compound	case	theory	remark	result
α-cristobalite SiO2(101) terminated by 4.9 non-geminal single silanol groups per nm²	reaction O-Fe(C5H5)* + O3 → O-Fe(C5H5O3)* (oxidant's insertion; following O-H* + FeCp2 → O-Fe(C5H5)* + CpH; the grafted Fe is bonded to one O and one OH of the surface), surface cell area 1.63 nm²	transition-state theory on RPBE//r2SCAN+rVV10	not checked against measurements; a barrierless path may exist; one determinant describes ozone poorly	log k (base 10, s⁻¹) relative to an intermediate as the starting state, T = 300 °C 8.0; log k (base 10, s⁻¹) relative to an intermediate as the starting state, T = 400 °C 8.6
otherwise adsorbate-free Si0.5Ge0.5(001) 2×1 surface, epitaxially strained to Si (−2.0%)	reaction GaCH3* → Ga* + CH3* (decomposition of an adsorbed fragment; the group's CH3 moves to a surface Ge atom that is two bonds from its site) bridging the two atoms of one dimer (Si and Si), surface cell area 2.36 nm²	transition-state theory on HSE06-D3(BJ)//r2SCAN+rVV10	r2SCAN+rVV10 missed its lab check on barriers; one random arrangement of the alloy; the surface rearranged as it relaxed	log10(k/s⁻¹) from the start of the reaction path at 400 °C 4.7; log10(k/s⁻¹) from the start of the reaction path at 600 °C 6.5; log10(k/s⁻¹) from the start of the reaction path at 800 °C 7.6; log10(k/s⁻¹) from the start of the reaction path at 1000 °C 8.4
clean GaAs(001)-c(4×4)α	reaction GaCl3(g) → GaCl2* + Cl* (dissociative adsorption; GaCl2 goes to the As atom and Cl to the Ga atom) at the two atoms of one dimer (bare Ga and bare As), the dimer is the middle one of its block, 1.28 nm² cell	transition-state theory on r2SCAN+rVV10	this method missed its lab check on barriers	log10 of the rate constant in s⁻¹ from the adsorbed state at 400 °C 9.5; log10 of the rate constant in s⁻¹ from the adsorbed state at 550 °C 10.1; log10 of the rate constant in s⁻¹ from the adsorbed state at 700 °C 10.5
bare monoclinic-phase HfO2(-111)	reaction MgCp2 → Mg(C5H5)* + C5H5* (dissociative adsorption), 1.31 nm² surface cell	transition-state theory on rev-vdW-DF2//r2SCAN+rVV10	r2SCAN+rVV10 missed its lab check on barriers; a lower path may exist	log10 of the rate constant (s⁻¹) for reaction from the adsorbed state at 100 °C 8.5; log10 of the rate constant (s⁻¹) for reaction from the adsorbed state at 200 °C 9.4; log10 of the rate constant (s⁻¹) for reaction from the adsorbed state at 300 °C 9.9; log10 of the rate constant (s⁻¹) for reaction from the adsorbed state at 400 °C 10.3